## GaTlCl6 [R-3]
BLYP results
V/N: 27.2 A^3/atom